{"formula": "α-cristobalite SiO2(101) with 4.9 single silanols per nm²", "case": "gain peak (mostly the Si-O stretch of O bonded to Hf and Si) in the infrared difference spectrum (after less before, reacting groups only, field normal to the surface, 20 cm-1 line width) of the step Hf-O-H* + Hf(NMe2)4 → Hf-O-Hf(NMe2)3* + HNMe2 (earlier: HfCl4 binds at O-H and loses Cl as HCl, then H2O replaces the grafted group's Cl with OH, releasing HCl (three times)), 1.6 nm² cell", "xc": "r2SCAN+rVV10", "remark": "such values missed their lab check in r2SCAN+rVV10; the product may have lower forms", "vibrational frequency in the harmonic approximation [1/cm]": 1037}